First-principles data

scandium arsenide ScAs, film with its surfaces parallel to the (001) planes, about 14 Å thick, with yttrium in place of the outermost scandium by r²SCAN+SOC -> work function 3.90 eV
Pd<sub>2</sub>Te<sub>2</sub>SeS, Cl at the Se position (Cl<sub>Se</sub>) in a sheet, 1 out of 4 by HSE06+D3(BJ) (remark: doubtful) -> work function 6.24 eV
Mg-Ir compound MgIr<sub>8</sub>, film with its surfaces parallel to the (110) planes, around 12 Å thick, {100} surface in the parent cubic setting, substitutional Co on the outermost Ir sites by DFT-PBEsol -> work function 4.53 eV
Ir, film with its surfaces parallel to the (0001) planes, about 13 Å thick, with palladium in place of the outermost iridium by DFT-PBEsol -> work function 5.11 eV
scandium carbide Sc<sub>3</sub>C (space group R-3m), (11-20) facet, thickness t = 6.5 Å by r²SCAN+rVV10 -> work function 3.06 eV
Ti3MoPt (space group Cmcm), (110) surface, 8.5 Å film by TM -> work function 3.99 eV
TaW2 (space group C2/m), (001) surface, 12.1 Å film by DFT (r2SCAN) -> work function 3.79 eV
Y-Pd-Cu compound Y<sub>5</sub>PdCu<sub>4</sub> (space group P4/mmm), (101) facet, thickness t = 10.1 Å by DFT (r2SCAN) -> work function 3.47 eV